DFT results

## Pt3AgCu4 (Pmm2), -3% uniaxial strain along [010]
HSE results
electronic density of states near the Fermi level (within about 0.2 eV): 0.325 states/eV per atom
axial stress under uniaxial loading (tensile positive): -1.997 GPa

## ordered Co3Al2.5Ga1.5 (#6), ordering with Pm symmetry, 58% of pairs unlike
HSE results
remark: doubtful: it includes the strain energy of another functional's geometry
E_f: -0.20 eV atom⁻¹